Calculated properties

| formula | space group | case | functional | remark | result |
|---|---|---|---|---|---|
| BaMgO₄ | No. 5 | - | GGA-PBEsol | doubtful | directionally averaged hole effective mass (harmonic mean) 2.378 m₀ |
| YInO₃ | No. 194 | - | TASK | - | directionally averaged hole effective mass (harmonic mean) 1.999 m₀ |
| Sr3MgSe4 | P4/mmm | - | r²SCAN | - | directionally averaged hole effective mass (harmonic mean) 0.501 m₀ |
| Al₂Te₃ | No. 109 | - | r²SCAN | - | directionally averaged hole effective mass (harmonic mean) 0.454 m₀; median optical transition energy 5.124 eV |
| Mg₂ZrTiO₆ | No. 146 | 1/1 superlattice | optB88-vdW | doubtful | directionally averaged hole effective mass (harmonic mean) 3.032 m₀ |
| BaSr₂TeSeS | No. 1 | 1/1 superlattice | mBJ | - | directionally averaged hole effective mass (harmonic mean) 0.637 m₀ |
| BaCaSTe | No. 11 | - | GGA-PBEsol | - | directionally averaged hole effective mass (harmonic mean) 0.423 m₀ |
| RbKNb₂O₆ | No. 38 | 1/1 superlattice | r²SCAN | doubtful | directionally averaged hole effective mass (harmonic mean) 1.635 m₀ |
| B4SbAsP2 | Pm | 1 + 1 superlattice | PBEsol+D3(BJ) | doubtful: the gap is so narrow that the bands may be inverted | directionally averaged hole effective mass (harmonic mean) 0.336 m₀ |
| ZnCd5SeSTe4 | P3m1 | 2 + 2 superlattice | r²SCAN | - | directionally averaged hole effective mass (harmonic mean) 0.348 m₀ |
| PbO | No. 31 | - | DFT-LDA | - | directionally averaged hole effective mass (harmonic mean) 2.039 m₀ |
| Ga2AsP | Pca21 | 2 + 2 superlattice | r²SCAN-L | - | directionally averaged hole effective mass (harmonic mean) 0.222 m₀ |
| MgAl2Se2S2 | P-4 | 2 + 2 superlattice | v2-sregTM | - | directionally averaged hole effective mass (harmonic mean) 1.373 m₀ |
| K₂ScInO₄ | No. 164 | 1/1 superlattice | LDA (VWN) | - | directionally averaged hole effective mass (harmonic mean) 1.179 m₀ |
| KCuC₂ | No. 123 | - | DFT-LDA | - | directionally averaged hole effective mass (harmonic mean) 1.103 m₀ |
| BaSnN₂ | No. 122 | - | GGA-PBEsol | - | directionally averaged hole effective mass (harmonic mean) 1.234 m₀ |
| Na₂SiO₃ | No. 36 | - | DFT-LDA | doubtful | directionally averaged hole effective mass (harmonic mean) 3.040 m₀ |
| Na₄SiGeO₆ | No. 8 | 2/2 superlattice | GGA-PBEsol | doubtful | directionally averaged hole effective mass (harmonic mean) 4.688 m₀ |
| BiInO₃ | No. 194 | - | r²SCAN | - | directionally averaged hole effective mass (harmonic mean) 1.347 m₀ |
| CsAuSeS | No. 10 | 4/4 superlattice | MS1 | doubtful | directionally averaged hole effective mass (harmonic mean) 1.483 m₀ |
| MgHgS2 | I-42d | - | GGA-PBEsol | - | directionally averaged hole effective mass (harmonic mean) 0.462 m₀ |
| SnO | No. 31 | - | rev-vdW-DF2 | - | directionally averaged hole effective mass (harmonic mean) 0.884 m₀ |
| CsBaSb | No. 194 | - | TPSS | - | directionally averaged hole effective mass (harmonic mean) 0.159 m₀ |
| SiGeS₄ | No. 7 | 2/2 superlattice | HSE | doubtful | directionally averaged hole effective mass (harmonic mean) 0.762 m₀ |